Computed values

* ZrSnSSe3 (Pm), sheet, 1 layer: r2SCAN+D3(BJ) hole effective mass (harmonic mean over directions) 0.298 m0
* MgSnSi2O6 (R3), sheet, 3 layers: r2SCAN+rVV10 (remark: doubtful) hole effective mass (harmonic mean over directions) 8.468 m0
* SnCd3Se4 (I-42m, tetragonal): GGA-PBEsol hole effective mass (harmonic mean over directions) 0.709 m0
* ordered Si0.75Ge0.25S2 (P1, triclinic): rVV10 hole effective mass (harmonic mean over directions) 1.433 m0, GH 10.03 GPa, modulus of elasticity (Hill average) 25.75 GPa, highest phonon frequency at q = 0 for the cell used in the calculation 558.5 cm^-1, mixing energy relative to SiS2 and GeS2 in the P21/c structure 0.867 meV/atom, Poisson's ratio νH in the Hill approximation 0.284
* In5AlAs4P2 (P1, triclinic): r²SCAN hole effective mass (harmonic mean over directions) 0.174 m0, mixing energy relative to In5AlAs6 and In5AlP6 in the R3 structure 4.018 meV/atom
* FrRb2Br3 (P-3m1, trigonal): r2SCAN+SOC hole effective mass (harmonic mean over directions) 1.577 m0
* CoRhTe2Br2 (Pm, monoclinic): HSE hole effective mass (harmonic mean over directions) 0.882 m0
* Ba2UMnS5O (I4mm, tetragonal): HSE (remark: doubtful) hole effective mass (harmonic mean over directions) 0.656 m0
* Zn4Si3GeO12 (R3, rhombohedral): SCAN+rVV10 hole effective mass (harmonic mean over directions) 2.050 m0
* Li4BaAs2 (R-3m, rhombohedral): r²SCAN hole effective mass (harmonic mean over directions) 0.428 m0
* La2Ti2O7 (C2/m): vdW-DF2 (remark: doubtful) hole effective mass (harmonic mean over directions) 2.317 m0
* Cs2Mg2Zn6AsP5 (Fmm2, orthorhombic): HSE hole effective mass (harmonic mean over directions) 0.407 m0
* ThTlAuS3 (Cmcm, orthorhombic): WC hole effective mass (harmonic mean over directions) 0.829 m0
* CsRb2Ag3BiSb (R3m, rhombohedral): SCAN+rVV10 hole effective mass (harmonic mean over directions) 0.568 m0
* Cd2Zn8Se7STe2 (C2, monoclinic): r²SCAN hole effective mass (harmonic mean over directions) 0.549 m0, mixing energy relative to CdZn4Se4Te and CdZn4S4Te in the Imm2 structure 2.327 meV/atom
* NaSrBi (P-62m, hexagonal): r²SCAN hole effective mass (harmonic mean over directions) 0.196 m0
* GdCuO2 (R-3m): r²SCAN hole effective mass (harmonic mean over directions) 1.354 m0, GH 32.42 GPa, modulus of elasticity (Hill average) 89.41 GPa, elastic stiffness coefficient c11 182.0 GPa, elastic stiffness coefficient c12 69.35 GPa, elastic stiffness coefficient c13 92.16 GPa
* Sr2Ca2S3O (Imm2, orthorhombic): r²SCAN hole effective mass (harmonic mean over directions) 0.857 m0
* SrZnO2 (P3121): GGA-PBEsol hole effective mass (harmonic mean over directions) 2.770 m0, GH 30.51 GPa, modulus of elasticity (Hill average) 83.13 GPa, elastic stiffness coefficient c11 148.5 GPa, elastic stiffness coefficient c12 94.53 GPa, elastic stiffness coefficient c13 73.89 GPa
* In4Al2P3SbAs2 (R3, rhombohedral): GGA-PBEsol (remark: doubtful: the gap is so narrow that the bands may be inverted) hole effective mass (harmonic mean over directions) 0.113 m0
* SrMgP2O7 (C2): HLE16 (remark: doubtful) hole effective mass (harmonic mean over directions) 4.645 m0
* Pb4Sn2S2Te3Se (Cm, monoclinic): HSE (remark: doubtful) hole effective mass (harmonic mean over directions) 0.132 m0
* ordered Si1.5Ge0.5C (Cmc21, orthorhombic): LDA hole effective mass (harmonic mean over directions) 0.594 m0, mixing energy relative to SiC and SiGe in the P63mc structure 219.4 meV/atom
* Al3B5N5P3 (Cm, monoclinic), nanosheet, 2 layers: optB88-vdW hole effective mass (harmonic mean over directions) 0.336 m0
* CaMgSi2P4 (I-4, tetragonal): r²SCAN hole effective mass (harmonic mean over directions) 0.522 m0
* BiNO4 (Aem2): rVV10 hole effective mass (harmonic mean over directions) 4.250 m0, GH 20.01 GPa, modulus of elasticity (Hill average) 51.18 GPa, Poisson's ratio νH in the Hill approximation 0.279
* Cu2ZnSiS2Se2 (P1): GGA-PBEsol (remark: doubtful: it relaxed to a cell whose proportions differ from the given one's by over 8%) hole effective mass (harmonic mean over directions) 0.350 m0
* LiTaNb2O8 (P-1): r2SCAN+rVV10 (remark: doubtful) hole effective mass (harmonic mean over directions) 2.245 m0
* Ta2NbSe12I (P-421c, tetragonal): r²SCAN hole effective mass (harmonic mean over directions) 1.222 m0, highest phonon frequency at q = 0 for the cell used in the calculation 311.8 cm^-1
* Cs4Pb2Cl4I3Br (Amm2, orthorhombic): GGA-PBEsol hole effective mass (harmonic mean over directions) 0.419 m0, mixing energy relative to Cs2PbCl2Br2 and Cs2PbCl2I2 in the I4/mmm structure 1.493 meV/atom
* RbPt2S3 (R-3m): HSE hole effective mass (harmonic mean over directions) 1.910 m0
* Mg2Al2S5 (C2/m, monoclinic): rev-vdW-DF2 hole effective mass (harmonic mean over directions) 0.821 m0